First-principles data

monoclinic HfO2 (P21/c), interstitial H next to interstitial N, net spin 1 μB at charge +1 and 0 μB at charge 0, in a metastable form at charge 0
functional: r²SCAN
remark: one charge is never the lowest (negative U); the host also self-traps holes; such energies were too low in their lab check
vertical photoluminescence energy for hole capture at charge 0: 0.19 eV
vertical photoionisation energy for hole release from charge state +1: 2.83 eV